First-principles data

Q: What does DFT (PBEsol) give for Na₂In₂Se₃S [Cm, monoclinic]?
A: The avg. distance from S to its 6 NNs is 2.799 Å and the avg. distance from Se to its 6 NNs is 2.871 Å.